{"compound": "gas-phase abstraction pathway from Al(C₂H₅)₃ + O to Al(CH₃CH)(C₂H₅)₂ + OH", "method": "ωB97M-V//ωB97X-D3(BJ)", "remark": "this method missed its lab check on activation energies; the saddle lies below the separated products", "ΔH‡ (298 K, triplet path, vs. separated reactants) [kJ mol⁻¹]": -150.5}
{"compound": "clean m-ZrO₂(1̄11)", "system": "F atom (bonded to W, and to Zr of the surface; one of 3 alike) of intact adsorbed WF6, areal coverage of 0.75 per square nanometer", "method": "HSE06 ΔSCF on r2SCAN+rVV10 geometries", "remark": "not checked against measurements; at best metastable, as a reacted form is lower", "ΔBE(F 1s) vs. F bonded to W in WF₆(g) [eV]": -2.51}
{"compound": "a shorted capacitor of wurtzite Al0.86Sc0.14N (0001) between MoSi2(110) electrodes", "system": "8 cation planes thick, ordered alloy with zigzag chains of the rarer cation, tetragonal MoSi2 strained to fit the film, abrupt single-domain model, at the interface that the polarization points away from", "method": "r2SCAN+rVV10", "remark": "not checked against measurements; the electrode is strained by up to 7.5%; an electrode reconstructed", "areal number density of film Sc to electrode Mo contacts [per nm²]": 3.3, "minimum d(Sc–Mo) across the interface (film Sc, electrode Mo) [Å]": 3.46, "average Sc(film)–Mo(electrode) contact distance [Å]": 3.55}
{"compound": "wurtzite AlN", "space_group": "P63mc", "system": "Mg on Al's site next to a vacancy of N, charge +1, spin 1/2, about Cs symmetry, nucleus: Al with 3 N at 1.82 to 1.83 Å, 3.6 Å from the atom with the most spin", "method": "DD-PBE0 on HSE06 geometries", "quadrupole coupling constant CQ(²⁷Al) [MHz]": 28.4, "N↑ − N↓ in the atom's Voronoi cell [electrons]": 0.098}
{"compound": "reaction [Sn(C₅H₇O₂)(H₂O)₂]⁺(aq) ⇌ [Sn(C₅H₇O₂)(OH)(H₂O)](aq) + H⁺(aq)", "system": "ligand, in any protonation state: acetylacetonate", "method": "PBE0-D3(BJ)/SMD//B3LYP-D4 with 12 explicit outer waters", "remark": "the same calculation in ωB97M-V/SMD missed its lab check; the method's mean absolute error on like measurements is 2.2 log units", "pKa value at 25 °C": 2.1}
{"compound": "first-order saddle point on the gas-phase ligand-exchange pathway from MoO₂Br₂ + TiCl₄ to MoO₂BrCl + TiBrCl₃", "system": "step 2 of the 2-step singlet mechanism", "method": "ωB97X-D3(BJ)", "absolute frequency of the imaginary mode [cm⁻¹]": 61, "total Hirshfeld charge of the reactant 1 fragment [e]": 0.07}
{"compound": "OH⁻-mediated Zn–S bond scission in the ZnS model cluster Zn(OH)(H₂O)₂-SH in water", "system": "1 M etchant, +3 explicit H2O, hydrolytic cleavage", "method": "ωB97M-V/SMD//B3LYP-D4", "remark": "this method missed its lab check; includes the metal's uptake of water; the metal may hold too few waters", "relative electronic energy of the pre-reactive complex (separated reactants set to zero) [kJ mol⁻¹]": -116.1, "electronic energy of the transition state relative to the separated reactants (Zn-O forms and Zn-S breaks) [kJ/mol]": -55.6, "electronic energy of the exit-channel complex relative to the separated-reactant asymptote [kJ mol⁻¹]": -62.4}
{"compound": "bare (110) face of In₀.₅Ga₀.₅As", "system": "C atom (bonded to H, O and 2 C) of intact adsorbed iPrOH, areal coverage of 0.69 per square nanometer", "method": "r2SCAN ΔSCF on r2SCAN+rVV10 geometries", "remark": "its lab check passed, but had no case like this; the alloy is an ordered stand-in", "C 1s BE (vs. E_vac of the adsorbate-free surface, one-point calibration to experiment) [eV]": 291.86}
{"compound": "Langmuir-Hinshelwood step O* + C5H5* → OH* + cyclo[CCHCHCHCH]* on the (100) facet of Rh", "method": "optB88-vdW//rev-vdW-DF2", "remark": "not checked against measurements", "reaction energy with each species adsorbed separately [eV]": 0.79}
{"compound": "unsupported (101) nanosheet comprising 8 cationic layers of orthorhombic Pca21-Hf₀.₅Zr₀.₅O₂", "system": "polar axis [001], Hf planes alternating with Zr planes, O → 2 Cl substitution at a coverage of 1 per 37 Å² on each surface", "method": "PBEsol on r2SCAN+rVV10 geometries", "remark": "not checked against measurements; includes the effect of the field from its faces' net charge; it may have no barrier to the lower form; only metastable", "excess energy normalised to surface area, averaged over both sides, taking the crystal and free HCl and H₂O at 0 K as zero [J/m2]": 0.766, "relative energy ΔE with the bulk m-phase (P21/c) and isolated HCl and H₂O at 0 K as reference states [meV per cation]": 275.3}
{"compound": "amorphous indium zinc oxide with an atomic In:Zn ratio of 1:1", "system": "O atom (bonded to 2 In and 2 Zn; 2.59 Å from the defect) at interstitial H (charge -1; as H on metal; nearest metals Zn at 1.7 Å, Zn at 1.7 Å, Zn at 2.1 Å, In at 3.4 Å and Zn at 3.5 Å)", "method": "DFT (r2SCAN)", "remark": "such values missed their lab check; a learned potential made the glass; usually not the lowest form at this charge; includes a lasting rearrangement of the glass", "¹⁷O quadrupolar coupling constant C_Q [MHz]": -3.33, "ηQ": 0.19}
{"compound": "V_N near the Al₂SiO₅/GaN(0001) interface", "system": "0.8 Å deep in GaN from interface 2, the N-polar (0001̄) face of GaN in contact with Al₂SiO₅, coordinated by 3 Ga and 1 Si", "method": "TASK", "remark": "one site in one model; not converged with the cell's size; the same calculation in HSE06 missed its lab check", "effective U for charge state -2 [eV]": 0.23}